First-principles data

[PBE0-D3(BJ)//ωB97X-D3(BJ)] gas-phase electron-impact dissociative ionization P(NH2) + e⁻ → P⁺ + NH2 + 2e⁻ (remark: not checked against measurements; a ground state's spin is unsure): 0 K thermochemical threshold energy = 13.71 eV
[ωB97M-V//ωB97X-D3(BJ)] the gas-phase dissociative electron attachment e⁻ + SeCl(OMe) → Se(OMe) + Cl⁻ (remark: not checked against measurements): 0 K thermochemical threshold energy = -0.95 eV
[ωB97M-V//ωB97X-D3(BJ)] LaH2 + H⁻ channel of DEA to gaseous LaH3 (remark: not checked against measurements): 0 K thermochemical threshold energy = 2.23 eV
[r2SCAN-D4//ωB97X-D3(BJ)] the gas-phase dissociative electron attachment e⁻ + NCl3 → NCl2 + Cl⁻ (remark: not checked against measurements): 0 K thermochemical threshold energy = -2.28 eV
[CCSD(T)//ωB97X-D3(BJ)] capture of a free electron by vapor-phase MoF5(NH2) with dissociation to MoF5⁻ + NH2 (remark: not checked against measurements; some of this molecule's thresholds have a large triples correction): 0 K thermochemical threshold energy = -1.08 eV
[r2SCAN-D4//ωB97X-D3(BJ)] gas-phase dissociative ionization e⁻ + Ti(NMe2)2(OH) → Ti(NMe2)2 + OH⁺ + 2 e⁻ (remark: not checked against measurements): 0 K thermochemical threshold energy = 18.17 eV
[PBE0-D3(BJ)//ωB97X-D3(BJ)] gas-phase ion-pair dissociation e⁻ + CHFI2 → CFI2⁺ + H⁻ + e⁻ (remark: not checked against measurements): 0 K thermochemical threshold energy = 10.95 eV
[ωB97M-V//ωB97X-D3(BJ)] gas-phase dissociative electron attachment e⁻ + CH2FCH=CH2 → C2H3 + CH2F⁻, parent molecule: 3-fluoropropene (remark: not checked against measurements): 0 K thermochemical threshold energy = 4.13 eV
[r2SCAN-D4//ωB97X-D3(BJ)] dissociative electron ionisation of an isolated ReH4 molecule into ReH3⁺, atomic hydrogen and 2 outgoing electrons (remark: not checked against measurements): 0 K thermochemical threshold energy = 10.53 eV
[B2GP-PLYP-D3(BJ)//ωB97X-D3(BJ)] the gas-phase ion-pair formation e⁻ + SiH2F(NsBu2) → SiHF(NsBu2)⁺ + H⁻ + e⁻ (remark: not checked against measurements): 0 K thermochemical threshold energy = 9.50 eV
[PBE0-D3(BJ)//ωB97X-D3(BJ)] the gas-phase ion-pair formation e⁻ + SiH2(nBu) → SiH2⁻ + nBu⁺ (rearranged) + e⁻ (remark: not checked against measurements): 0 K thermochemical threshold energy = 8.55 eV
[B2GP-PLYP-D3(BJ)//ωB97X-D3(BJ)] gas-phase ion-pair formation e⁻ + SiCpCl → SiCl⁺ + Cp⁻ + e⁻ (remark: not checked against measurements): 0 K thermochemical threshold energy = 8.66 eV